First-principles data

r2SCAN run on ThNi2Si2 (space group I4/mmm) finished: formation energy per atom = -0.7 eV per atom
r²SCAN+rVV10 run on rubidium disulfide (space group Immm) finished: formation energy per atom = -1.1 eV per atom
r²SCAN+rVV10 run on Ba8 Br16 O3 (space group Pm) finished: formation energy per atom = -2.2 eV per atom
r²SCAN+rVV10 run on stannite-type Cu2HgSiTe4 finished: formation energy per atom = -0.1 eV per atom
HSE06+D3 run on MoSeS (space group P-3m1) finished: formation energy per atom = -0.9 eV per atom
r²SCAN+rVV10 run on K1 N1 O2 W1 (space group Pmc21) finished: formation energy per atom = -1.8 eV per atom
r²SCAN+rVV10 run on Pb3Ti2O7 (space group Pmmn) finished: formation energy per atom = -2.4 eV per atom
r2SCAN run on Pd7Ga3 (space group C2/m) finished: formation energy per atom = -0.5 eV per atom
r2SCAN run on Br6 Pb1 (space group C2/m) finished: formation energy per atom = -0.4 eV per atom
r2SCAN run on CaZnSn2O6 (space group R3) finished: formation energy per atom = -2.1 eV per atom
r2SCAN run on Dion–Jacobson layered perovskite CsBa2Ta3O10 finished: formation energy per atom = -3.2 eV per atom
r²SCAN+rVV10 run on thallium gallium telluride (space group I4/mcm) finished: formation energy per atom = -0.4 eV per atom
r2SCAN run on Be1 Fe1 Ni1 Si2 (space group P3m1) finished: formation energy per atom = -0.3 eV per atom
r2SCAN run on Na3PO4 (space group I-42m), no spin finished: formation energy per atom = -2.3 eV per atom; vs experiment: Na3PO4 (tetragonal, P-421c): formation enthalpy = -1917 kJ/mol (298 K)
PBE run on Ca1 P2 Ta1 (space group P63/mmc) finished: formation energy per atom = -0.9 eV per atom
r2SCAN run on TmHg2Zn (space group Fm-3m) finished: formation energy per atom = -0.3 eV per atom